DFT results

polar orthorhombic (Pca21) Hf0.5Zr0.5O2 with Sc on 6.25% of the cation sites and compensating vacancies on 1.56% of the O sites, stress-free, one quasi-random Hf15Zr15Sc2O63 cell, single domain, axis 1 the long one and 3 along the polarization as counted from fluorite; r2SCAN+rVV10 (remark: not checked against measurements); stiffness tensor element c$_{11}$ 380 GPa; stiffness tensor element c$_{22}$ 394 GPa; stiffness tensor element c$_{33}$ 392 GPa; stiffness tensor element c$_{23}$ 131 GPa; stiffness tensor element c$_{13}$ 116 GPa; stiffness tensor element c$_{12}$ 151 GPa
monoclinic hafnium oxide in P2$_{1}$/c, hydrogen interstitial defect next to hafnium-site yttrium, charge 0; r2SCAN (remark: such values missed their lab check, which had only other elements; the frozen core may make Hf's shifts 10 to 20% too large); ΔE$_{B}$(Hf 4f) w.r.t. perfect bulk (initial-state approx., 1 atom, 2.8 Å from defect center) 0.14 eV; ΔE$_{B}$(Hf 4f) w.r.t. perfect bulk (initial-state approx., 1 atom, 3.1 Å from defect center) 0.18 eV; ΔE$_{B}$(Hf 4f) w.r.t. perfect bulk (initial-state approx., 1 atom, 4.0 Å from defect center) 0.02 eV
(CH3)3SiN(CH3)2 adsorbed on bare Mo(110), coverage 0.89 per nm², intact; r2SCAN+rVV10 (remark: at best metastable, as a reacted form is lower in r2SCAN+rVV10); shortest N-Mo bond length between adsorbate and surface 2.43 Å; largest adsorption-induced change in Si-N bond length 0.087 Å; largest adsorption-induced change in C-N bond length 0.031 Å; largest adsorption-induced change in C-H bond length 0.013 Å
ZnO:In (P63mc, [In] = 2.6×10²¹ cm⁻³, 6.25% of Zn sites), periodic array of neutral dopants, at the undoped r2SCAN lattice, no spin-orbit coupling; TASK on r2SCAN geometries (remark: the same calculation in HSE06 missed its lab check; the Fermi level is uncertain); Fermi energy referenced to the VBM 3.292 eV; increase in the optical gap ΔE$_{g}$,opt 1.461 eV
gaseous Ir(Me-amd)(C2H4)2, name: (N,N'-dimethylacetamidinato)bis(ethylene)iridium; ωB97X-D3(BJ); zero-point energy 6.594 eV
SiClI* ⟶ SiCl* + I* at the Ni-terminated (100) facet of δ-phase Ni$_{2}$Si (lattice constants b < a < c); r2SCAN+rVV10//rev-vdW-DF2 (remark: not checked against measurements; an adsorbate has partly split); reaction energy relative to isolated adsorbed species, without coadsorbate interactions -0.14 eV
isolated Mo adatom at the A-type step (square microfacet) of Ru(0001); transition-state theory on RPBE with PBEsol's prefactor (remark: the same calculation in r2SCAN+rVV10 missed its lab check on barriers); hop-over (roll-over) step-descent rate per path at 25 °C 5.5e-05 s⁻¹; hop-over (roll-over) step-descent rate per path at 100 °C 0.12 s⁻¹; hop-over (roll-over) step-descent rate per path at 250 °C 800 s⁻¹; hop-over (roll-over) step-descent rate per path at 400 °C 110000 s⁻¹
Pt(111) with a terrace Cl density of 5.6 per nm², etch step *PtCl3 + *Cl → PtCl4(g) (the Pt is an adatom, and takes Cl from the terrace), 1.07 nm² cell; RPBE//r2SCAN+rVV10 (remark: not checked against measurements; a higher saddle may lie on the way; its electronic state is in doubt); energy barrier 0.66 eV; reverse barrier height referenced to the adsorbed products 0.24 eV
α-cristobalite SiO2(101) with 4.9 single silanols per nm², surface O atom (bonded to H and Si, and to Hf of the adsorbate; level with the adsorbate-free surface's top heavy atom) beside the adsorbed product of the step Hf-O-H* + SiCl4 → Hf-O-SiCl3* + HCl (earlier: HfCl4 binds at O-H and loses Cl as HCl, then H2O replaces the grafted group's Cl with OH, releasing HCl (three times)), coverage 0.61 per nm²; HSE06 ΔSCF on r2SCAN+rVV10 geometries (remark: its lab check passed, but had no case like this; the product may have lower forms); E$_{B}$(O 1s) (adsorbate-free surface E$_{vac}$ = 0, calibrated to one experimental line) 539.77 eV; O 1s chemical shift referenced to the substrate's own O 1s line 1.82 eV
amorphous SiO$_{2}$ layer contacted on both sides by Pt(111), Pt atom (bonded to 12 Pt at 2.73 to 2.85 Å; 4.5 Å into the electrode from the electrode's outer plane) in a stack; PBEsol ΔSCF on r2SCAN geometries (remark: atoms' shifts narrowly missed their lab check; one small model of the interface; the stack has a lower, rebuilt form); shift in Pt 4f binding energy from its average over the electrode's interior platinum atoms -0.01 eV; initial-state Pt 4f binding-energy shift with respect to the average line position in the electrode interior -0.01 eV; final-state term of ΔE$_{B}$(Pt 4f) relative to the mean E$_{B}$ in the electrode interior 0.00 eV
beryllium atom replacing indium in a free-standing InSe monolayer; rev-vdW-DF2 (remark: not checked against measurements); formation energy when neutral (from hcp Be and solid In) 0.73 eV
tetragonal BaTiO3 in P4mm, W on Ba's site; r2SCAN (remark: the perfect host is probably unstable at 0 K; the spin is unsure); number of unpaired electrons (q = +4) 0.0; number of unpaired electrons (q = +3) 1; number of unpaired electrons (q = +2) 2; μ_W in the PAW sphere at defect charge state q = +3 0.83 μ_B; μ_W in the PAW sphere at defect charge state q = +2 1.62 μ_B